First-principles data

rev-vdW-DF2 gives ZnCu3S4 (P4mm) a calculated density of 4.171 g/cm3, an average nearest-neighbor distance ⟨dNN⟩ of 2.314 Å, a lattice parameter a of 6.399 Å, a cell parameter along the c axis of 3.736 Å and a mean distance d_avg of the 8 nearest atoms from the Zn site of 2.926 Å. GGA-PBEsol predicts that SnSi5C6 (P3m1) (at 6 GPa) has a lattice parameter a of 3.128 Å, a cell parameter along the c axis of 15.43 Å, a calculated density of 4.205 g/cm3, an average nearest-neighbor distance ⟨dNN⟩ of 1.880 Å, a shortest C–X distance (X in the first shell) of 1.825 Å and a longest C–neighbour distance in the first coordination sphere of 2.033 Å. GGA-PBE predicts that SrFeNO2 (P4/mmm) has a net spin moment of 0.43 μB per atom. SevenNet-0 (machine-learned potential) predicts that TiTa2Nb2Ru5 (P4/mmm) (at 7.5 GPa) has a mean atomic volume of 15.4 A^3/atom. PET-OMat-S (machine-learned potential) gives Ag5CuSn2 (Pmm2) (-2% biaxial strain in the (010) plane) a mean atomic volume of 18.5 A^3/atom. PET-OMat-S (machine-learned potential) gives InGaNAs (R3m) a B0 of 80 GPa. In the lab, SrMnO3 (cubic, Pm-3m) shows an ordered moment of 2.6 μB (for Mn, 77 K). PBE+U predicts that SrMnO3 (P6_3/mmc) (spins ferromagnetic) has a largest atomic spin magnetic moment of 2.848 μB. PBEsol0 gives Si3GeP4SeO (P1) a theoretical lowest direct bandgap of 2.546 eV. GGA-PBEsol gives a free-standing 2D crystal of ordered Sn0.75Ge0.25S0.25Se1.75 (remark: doubtful) an ionization potential of 5.91 eV. r²SCAN gives ScNiF5 (Cmcm) a largest atomic spin magnetic moment of 1.790 μB. LDA predicts that NbMo (Cmmm) (-3% biaxial strain in the (001) plane) (remark: doubtful: differences from other cells or methods may come from unequal k-meshes, smearings or other settings; without LO-TO splitting) has a top zone-centre optical mode of 261 1/cm. PET-OMAD-S (machine-learned potential) gives wurtzite ZnO (+2% uniaxial strain along [0001]) a strain energy of 1.976 meV atom⁻¹ and a σ_uniaxial (tensile > 0) of 2.799 GPa.